{"compound": "Mn2Ni4Zn2C", "space_group": "I4/mmm", "method": "r2SCAN meta-GGA", "volume [Å³/atom]": 11}
{"compound": "V6Ge5", "space_group": "Ibam", "method": "r2SCAN meta-GGA", "states at the Fermi level [per eV per atom]": 0.53}
{"compound": "Sr3Sc2Bi4", "space_group": "C2/m", "method": "r2SCAN with spin–orbit coupling", "valence spin splitting [meV]": 0.00, "valence spin splitting coefficient α [eV Å]": 0.00, "conduction spin splitting [meV]": 0.00, "conduction spin splitting coefficient α [eV Å]": 0.00}
{"compound": "ScCo2RhC", "space_group": "P4/mmm", "method": "r2SCAN meta-GGA", "mean Bader charge (Sc) [e]": 1.60, "mean Bader charge (Co) [e]": 0.05, "mean Bader charge (Rh) [e]": -0.58, "mean Bader charge (C) [e]": -1.13}
{"compound": "Pd3Au3Al", "space_group": "Cmmm", "method": "r2SCAN meta-GGA", "mean Bader charge (Pd) [e]": -0.42, "mean Bader charge (Au) [e]": -0.25, "mean Bader charge (Al) [e]": 2.00}
{"compound": "FrBrF4", "space_group": "Immm", "method": "HSE06 hybrid DFT", "computed band gap [eV]": 5.2}
{"compound": "Pd3CuSb8", "space_group": "R-3", "method": "r2SCAN meta-GGA", "mean Bader charge (Pd) [e]": -0.54, "mean Bader charge (Cu) [e]": -0.12, "mean Bader charge (Sb) [e]": 0.22}
{"compound": "NaSc4F12", "space_group": "I4/mmm", "method": "r2SCAN meta-GGA", "plasma frequency [eV]": 1.16, "rms Fermi velocity [×10⁵ m/s]": 1.65, "resistivity times mean free path [×10⁻¹⁶ Ω m²]": 65.4, "lowest plasma frequency [eV]": 0.45, "highest plasma frequency [eV]": 1.38, "resistivity times mean free path along best axis [×10⁻¹⁶ Ω m²]": 48.1}
{"compound": "Rb8SnO6", "space_group": "P63cm", "method": "r2SCAN+rVV10", "electrons per atom (filled shells, Rb 4p)": 5.9, "band centre from the valence band top (filled shells, Rb 4p) [eV]": -10.93, "electrons per atom (filled shells, Sn 5s)": 0.7, "band centre from the valence band top (filled shells, Sn 5s) [eV]": -5.91, "electrons per atom (filled shells, Sn 5p)": 1.1, "band centre from the valence band top (filled shells, Sn 5p) [eV]": -3.22}
{"compound": "RbK2AsCl6", "space_group": "R3", "method": "r2SCAN+rVV10", "hole mass (in the ab plane) [m_e]": 6.8, "hole mass (along c) [m_e]": 5.6}
{"compound": "ScGaGe", "space_group": "Cmcm", "method": "r2SCAN meta-GGA", "mean Bader charge (Sc) [e]": 1.46, "mean Bader charge (Ga) [e]": -0.36, "mean Bader charge (Ge) [e]": -1.10}
{"compound": "Ba2Rh3PdSb4", "space_group": "P-4m2", "method": "r2SCAN meta-GGA", "states at the Fermi level [per eV per atom]": 0.56}
{"compound": "Cm2GeCl2", "space_group": "P-3m1", "method": "r2SCAN+rVV10", "nearest neighbours (Cm–Cl) [Å]": 2.87, "nearest neighbours (Cm–Ge) [Å]": 2.92}
{"compound": "C8H15ClN4O3", "space_group": "P-1", "method": "r2SCAN+rVV10", "electrons per atom (filled shells, C 2p)": 2.6, "band centre from the valence band top (filled shells, C 2p) [eV]": -5.39, "electrons per atom (filled shells, H 1s)": 0.5, "band centre from the valence band top (filled shells, H 1s) [eV]": -6.60, "electrons per atom (filled shells, O 2p)": 4.9, "band centre from the valence band top (filled shells, O 2p) [eV]": -3.95}
{"compound": "Sr2Co(SeO3)2Cl2", "space_group": "P21/c", "method": "HSE06 hybrid DFT", "computed least direct gap [eV]": 4.81}
{"compound": "ScRh2Ga", "space_group": "P4/mmm", "method": "r2SCAN meta-GGA", "nearest neighbours (Rh–Ga) [Å]": 2.68, "nearest neighbours (Sc–Rh) [Å]": 2.68}
{"compound": "Hf5ZnIn4", "space_group": "P4/mmm", "method": "r2SCAN meta-GGA", "electrons per atom (filled shells, Hf 5d)": 3.2, "band centre from the Fermi level (filled shells, Hf 5d) [eV]": -1.81, "electrons per atom (filled shells, Zn 3d)": 9.9, "band centre from the Fermi level (filled shells, Zn 3d) [eV]": -7.30, "electrons per atom (filled shells, In 5s)": 1.0, "band centre from the Fermi level (filled shells, In 5s) [eV]": -6.39}
{"compound": "YZr5Al3", "space_group": "P63/mcm", "method": "r2SCAN meta-GGA", "mean Bader charge (Y) [e]": 1.09, "mean Bader charge (Zr) [e]": 0.62, "mean Bader charge (Al) [e]": -1.39}
{"compound": "Ba3In2MoO9", "space_group": "Immm", "method": "r2SCAN meta-GGA", "elastic constant (C11) [GPa]": 243, "elastic constant (C12) [GPa]": 88.4, "elastic constant (C13) [GPa]": 90.3, "elastic constant (C22) [GPa]": 241, "elastic constant (C23) [GPa]": 87.6, "elastic constant (C33) [GPa]": 242}
{"compound": "ordered Na0.75Li0.25AgF2", "space_group": "C2/m", "method": "r2SCAN meta-GGA", "electrons per atom (filled shells, Ag 4d)": 9.9, "band centre from the valence band top (filled shells, Ag 4d) [eV]": -1.18, "electrons per atom (filled shells, F 2p)": 5.8, "band centre from the valence band top (filled shells, F 2p) [eV]": -3.20}
{"compound": "Cu2Sn3", "space_group": "R-3c", "method": "r2SCAN meta-GGA", "absorption of a small sphere in water (400 to 700 nm) [μm²/μm³]": 7.9, "absorption of a small sphere in water (700 to 1350 nm) [μm²/μm³]": 1.8}
{"compound": "CaAgAu2", "space_group": "Cmcm", "method": "r2SCAN meta-GGA", "electrons per atom (filled shells, Ag 4d)": 9.9, "band centre from the Fermi level (filled shells, Ag 4d) [eV]": -4.62, "electrons per atom (filled shells, Au 5d)": 9.8, "band centre from the Fermi level (filled shells, Au 5d) [eV]": -4.37}
{"compound": "La3RhAg2", "space_group": "Cmmm", "method": "r2SCAN meta-GGA", "absorption of a small sphere in water (400 to 700 nm) [μm²/μm³]": 18, "absorption of a small sphere in water (700 to 1350 nm) [μm²/μm³]": 8.0}
{"compound": "TlAgZrTeSeS", "space_group": "P21/m", "method": "r2SCAN+rVV10", "sunlight absorbed by an opaque piece [%]": 64, "daylight through a 10 nm film [%]": 32, "width of hyperbolic range [eV]": 0.00, "mean interband ε2 from 800 to 2500 nm": 1.3}
{"compound": "C15H21BrO2", "space_group": "P21", "method": "r2SCAN+rVV10", "electron effective mass [m_e]": 4.00}
{"compound": "RbTlCaBr6", "space_group": "P-31c", "method": "r2SCAN+rVV10", "electrons per atom (filled shells, Rb 4p)": 6.0, "band centre from the valence band top (filled shells, Rb 4p) [eV]": -8.72, "electrons per atom (filled shells, Tl 6s)": 1.1, "band centre from the valence band top (filled shells, Tl 6s) [eV]": -5.16, "electrons per atom (filled shells, Tl 6p)": 1.4, "electrons per atom (filled shells, Br 4p)": 5.5}
{"compound": "MgVO(PO4)", "space_group": "P-1", "method": "HSE06 hybrid DFT", "sizes of the largest moments within atomic spheres (V) [μB]": 1.50}
{"compound": "ordered SnAs0.5P0.5", "space_group": "R-3m", "method": "r2SCAN meta-GGA", "elastic constant (C11) [GPa]": 135, "elastic constant (C12) [GPa]": 42.4, "elastic constant (C13) [GPa]": 52.6, "elastic constant (C33) [GPa]": 125, "elastic constant (C44) [GPa]": 56.4, "elastic constant (C14) [GPa]": 14.3}
{"compound": "MgHfPd2", "space_group": "Fm-3m", "method": "r2SCAN meta-GGA", "nearest neighbours (Hf–Pd) [Å]": 2.80, "nearest neighbours (Mg–Pd) [Å]": 2.80}
{"compound": "La4PdTe3", "space_group": "Cmmm", "method": "r2SCAN+rVV10", "wavelength (dip in reflectance) [nm]": 650, "reflectance (dip in reflectance) [%]": 19}
{"compound": "ZnCr5Se8", "space_group": "F-43m", "method": "r2SCAN meta-GGA", "plasma frequency [eV]": 1.35, "rms Fermi velocity [×10⁵ m/s]": 1.89, "resistivity times mean free path [×10⁻¹⁶ Ω m²]": 54.4, "spin polarisation of current [%]": 100}
{"compound": "BaRuAl4", "space_group": "Pmma", "method": "r2SCAN meta-GGA", "unscreened plasma energy of free electrons [eV]": 3.70, "least unscreened plasma energy over polarisations [eV]": 2.18, "lowest plasmon [eV]": 12.73, "sunlight absorbed by an opaque piece [%]": 49, "daylight through a 10 nm film [%]": 32, "width of hyperbolic range [eV]": 0.00}